Calculated properties

Compound  Symmetry  Theory  Result
Ti2Pt3Al  Cmmm  r2SCAN meta-GGA  ρλ along the worst axis 21.2 ×10⁻¹⁶ Ω m²; transport spin polarization Pt 23 %
LaSc2Au3  P4/mmm  r2SCAN meta-GGA  ρλ along the worst axis 30.5 ×10⁻¹⁶ Ω m²; transport spin polarization Pt -2 %
GdMn4Al8  I4/mmm  r2SCAN meta-GGA  ρλ along the worst axis 18.3 ×10⁻¹⁶ Ω m²; transport spin polarization Pt 27 %
HfTi2Al2  P4/mbm  r2SCAN meta-GGA  ρλ along the worst axis 49.0 ×10⁻¹⁶ Ω m²
YRhAg2  I4/mmm  r2SCAN meta-GGA  ρλ along the worst axis 20.7 ×10⁻¹⁶ Ω m²
Hf4PtN2  Cmcm  r2SCAN meta-GGA  ρλ along the worst axis 35.0 ×10⁻¹⁶ Ω m²
Cr4Mn2Ga3N3  C2/c  r2SCAN meta-GGA  ρλ along the worst axis 751 ×10⁻¹⁶ Ω m²
Ho3Rh3Ga8  Immm  r2SCAN meta-GGA  ρλ along the worst axis 29.7 ×10⁻¹⁶ Ω m²
Pd5Cu4Au4  I4/m  r2SCAN meta-GGA  ρλ along the worst axis 14.5 ×10⁻¹⁶ Ω m²
Hf2Mn2Al  P4/mbm  r2SCAN meta-GGA  ρλ along the worst axis 20.1 ×10⁻¹⁶ Ω m²; transport spin polarization Pt 44 %
La2SbTe  R-3m  r2SCAN+rVV10  ρλ along the worst axis 23.5 ×10⁻¹⁶ Ω m²
Ni2PtSi2  P4/mbm  r2SCAN meta-GGA  ρλ along the worst axis 38.4 ×10⁻¹⁶ Ω m²
BaYCuSi3  Fmmm  r2SCAN meta-GGA  ρλ along the worst axis 40.7 ×10⁻¹⁶ Ω m²
Sc6C2SeS3  C2/m  r2SCAN meta-GGA  ρλ along the worst axis 32.5 ×10⁻¹⁶ Ω m²
YGaBr  P-3m1  r2SCAN+rVV10  ρλ along the worst axis 314 ×10⁻¹⁶ Ω m²
Ca6Ni2Bi  Immm  r2SCAN meta-GGA  ρλ along the worst axis 54.7 ×10⁻¹⁶ Ω m²
ScMg3  P4/mmm  r2SCAN meta-GGA  ρλ along the worst axis 13.7 ×10⁻¹⁶ Ω m²
TaNiIr  P63/mmc  r2SCAN meta-GGA  ρλ along the worst axis 38.9 ×10⁻¹⁶ Ω m²
EuSn2P2  R-3m  r2SCAN+rVV10  ρλ along the worst axis 349 ×10⁻¹⁶ Ω m²; transport spin polarization Pt 68 %
Y2Pt4In3Sn  P-4m2  r2SCAN meta-GGA  ρλ along the worst axis 52.5 ×10⁻¹⁶ Ω m²
CaMg3Pt  P21/m  r2SCAN meta-GGA  ρλ along the worst axis 19.3 ×10⁻¹⁶ Ω m²
SrSc2MgAu4  R-3m  r2SCAN meta-GGA  ρλ along the worst axis 21.6 ×10⁻¹⁶ Ω m²
Ca3Zn4Ge4  Immm  r2SCAN meta-GGA  ρλ along the worst axis 152 ×10⁻¹⁶ Ω m²
Sc2ZnGe2  P4/mbm  r2SCAN meta-GGA  ρλ along the worst axis 25.6 ×10⁻¹⁶ Ω m²